orthorhombic ordered Hf0.25Zr0.25Ti0.5Se2 [#21] by PET-OMat-S+D3(BJ) (machine-learned potential) => volume 23 Å³ per atom
orthorhombic MnVC2 [#38] by GGA-PBE => net magnetic moment 0.2 μB per atom
rock-salt TlCl by GGA-PBE (remark: without LO-TO splitting) => highest zone-center phonon frequency 64 cm⁻¹ [experimental value: TlCl (Pm-3m): zone-centre TO phonon 63 cm⁻¹ (infrared reflectivity oscillator fit)]
trigonal ordered CuIn0.5Ga0.5O2 [#164] by r2SCAN+rVV10 => volume 12 Å³ per atom
NaI [Fm-3m], at 1.5 GPa by r²SCAN => calculated smallest direct gap 4.720 eV [experimental value: NaI (Fm-3m) at ambient pressure: band gap 5.8 eV]
hexagonal SnCdTe2 [#187], pressure: 2 GPa by rev-vdW-DF2 => change in volume -10.05 %
rhombohedral InAlCdO4 [#160] by SevenNet-l3i5 (machine-learned potential) => shear modulus (Hill average) 39.39 GPa, Young's modulus (Hill average) 108.7 GPa, elastic constant C11 202.6 GPa, elastic constant C12 111.0 GPa, elastic constant C13 117.1 GPa, elastic constant C33 276.7 GPa
cubic CsHgBr3 [#221], -2% strain applied along the [111] axis by PET-MAD-S 1.6 (machine-learned potential) => energy relative to the unstrained cell 1.329 meV/atom, uniaxial stress, positive in tension -0.603 GPa